FePt2Ni6(001) surface (C2/m, monoclinic), slab thickness = 21.6 Å by PBEsol -> magnetic moment 0.81 μB/atom
CaCrO3 (Pnma), (001) surface, 5.2 Å film by HSE06 (remark: not the ground state) -> magnetic moment 0.40 μB/atom